| formula | space group | system | theory | remark | result |
|---|---|---|---|---|---|
| electron-impact dissociative attachment of COS gas forming CS and O⁻ | - | - | B2GP-PLYP-D3(BJ)//ωB97X-D3(BJ) | not checked against measurements | thermochemical threshold at 0 K 5.61 eV |
| amorphous SiO2 with 4.1 OH per nm² | - | reaction [C4H9O3P]H* + RuO4 → [C4H9O3P]ORuO2(OH)* at a full inhibitor layer of butylphosphonic acid (bound by BuPO3H2 + OH* → PC4H10O3* + H2O; 3.4 per nm²), 1.45 nm² cell, gas at 10 Pa | transition-state theory on HSE06-D3(BJ)//r2SCAN+rVV10 | not checked against measurements; its electronic state is in doubt; one patch of a glass that a learned potential made; the slab has a lower form; with estimated vibrations | Arrhenius activation energy of the surface reaction starting from the adsorbed state at 250 °C 1.04 eV; log10 of the forward rate constant from the adsorbed state (s⁻¹) at 250 °C 2.2; base-10 logarithm of the reverse rate coefficient in s⁻¹ at 250 °C -10.8; decadic logarithm of the reaction probability per incident molecule at 250 °C -8.6 |
| monoclinic hafnium dioxide | P2_1/c | silicon dopant on a hafnium site, charge -1, spin 1/2, about C1 symmetry, nucleus: O with 3 Hf at 2.07 to 2.15 Å, 2.66 Å from the atom with the most spin | r2SCAN on HSE06 geometries | - | e²qQ/h for ¹⁷O 0.88 MHz; N↑ − N↓ in the atom's Voronoi cell 0.038 electrons |
| bilayer MoS2 (0° twist, sliding from AbA BcB to AbA CaC) | - | layers pressed together at 4 GPa, registry given from bottom to top, anions as capital letters | rev-vdW-DF2 | not checked against measurements; sensitive to the choice of valence shells | shear-type domain boundary energy (Frenkel-Kontorova) 1.487 eV/nm; tensile domain wall energy (Frenkel-Kontorova model) 2.403 eV/nm; tensile domain wall thickness in the FK model 3.97 nm |
| bond scission of adsorbed Ta(CH3)2Cl that gives Ta(CH3)Cl* and CH3* on the Si-terminated (10-12) surface of TaSi2 | - | - | harmonic transition-state theory on RPBE//rev-vdW-DF2 | - | log10 of the backward rate constant in site⁻¹ s⁻¹ at 300 °C and unit coverages 3.1 |
| indium gallium oxide (amorphous, 1 In per 5 Ga) | - | O atom (bonded to 3 Ga; 2.99 Å from the defect) at an O vacancy holding one H (charge -1; as H on metal; the missing O was bonded to 1 In and 2 Ga; nearest metals Ga at 1.9 Å, In at 2.0 Å, Ga at 2.4 Å, Ga at 3.4 Å and Ga at 3.6 Å) | r²SCAN | such values missed their lab check; a learned potential made the glass; metals trap two of the electrons, and in HSE06 such forms are almost never as stable as charge +1 | NQCC C_Q for ¹⁷O 4.94 MHz; ηQ 0.34 |
| gaseous Ga(NH2)2⁺ | - | singlet, cation of: diamidogallium | ωB97X-D3(BJ) | - | Hirshfeld atomic charge of Ga 0.93 e; Hirshfeld fragment charge of each amide (NH2) ligand 0.03 e |
| fcc Rh(111)/Ta-terminated rocksalt TaN(111)/fcc Rh(111) heterostructure with a TaN thickness of 11 atomic planes | - | stacking sequence from the bottom, 4:3:4 surface-cell match, coherency strain at most 0.1%, relative azimuthal rotation of close-packed rows between neighbours 30° then 30°, twin relationship between the leads | PBEsol | the same calculation in r2SCAN missed its lab check; an idealized interface; a lower structure may exist | interface work of adhesion, TaN/top Rh 6.17 J/m² |
| bare ruthenium(0001) versus amorphous TiO2, OH coverage 4.1 nm⁻² | - | initial uptake of tetrakis(dimethylamido)titanium with no inhibitor, under 10 Pa of precursor | transition-state theory on rev-vdW-DF2//r2SCAN+rVV10 (no better than guessing on published processes) | this method missed its lab check on sticking probabilities; first steps on ideal surfaces, not a film's selectivity; one patch of a glass that a learned potential made; this approach missed its lab check on selectivity; uptake on Ru(0001) may be too high; uptake on TiO2 may be too high | log10[uptake rate on Ru(0001) / uptake rate on TiO2] at 150 °C 0.0; log10[uptake rate on Ru(0001) / uptake rate on TiO2] at 250 °C 0.0; log10[uptake rate on Ru(0001) / uptake rate on TiO2] at 350 °C 0.0 |
| added Ir atom in a-HfSiO4 | - | for q = 0, averaged over cells with only the lowest-energy site of each counted | r²SCAN | a learned potential made the glass | Bader charge of Ir 0.08 e; N↑ − N↓ 1 μ_B |
| diamond cubic Si | Fd-3m | Au on Si's site next to B on Si's site, charge +1, spin 1/2, about C3v symmetry, nucleus: Si with 4 Si at 2.35 to 2.38 Å, 6.2 Å from the atom with the most spin, mean of 3 alike | r2SCAN on HSE06 geometries | sensitive to the k-mesh; the isotropic part lacks core polarization | ²⁹Si isotropic hyperfine coupling constant -13.1 MHz; silicon-29 dipolar hyperfine coupling constant (A∥ − A_iso)/2 -3.71 MHz |
| cubic zinc(II) sulfide | - | nitrogen dopant on a sulfur site, lowest-energy structure taken separately for each charge | HSE06 | not checked against measurements | relaxation volume of the defect with charge -1, electron chemical potential at the VBM -19.9 Å³; relaxation volume ΔV_rel of the -1 charge state, Fermi energy at the conduction band edge -30.0 Å³; strain derivative of the defect formation energy, dE_f/dε, for biaxial tension in the (001) plane, q = -1, EF at the VBM 77 meV/%; formation energy strain slope, uniaxial tension ∥ [110], q = -1, EF − E_VBM = 0 39 meV/% |